When a surface Co atom (bonded to 9 Co, and to Cl of the adsorbate; 0.1 Å above the adsorbate-free surface's top heavy atom; one of 6 alike) beside reacted Cl2 (split into 2 × Cl (on Co)) on pristine Co(0001) (1.19 nm⁻² coverage) is calculated with RPBE ΔSCF on r²SCAN+rVV10 geometries (remark: its calibration, in a metal, may not carry over; other products may be lower; about the mean of a spin-split line), the Co 2p3/2 binding energy (referenced to the Fermi level, calibrated to one measured line) is 778.09 eV.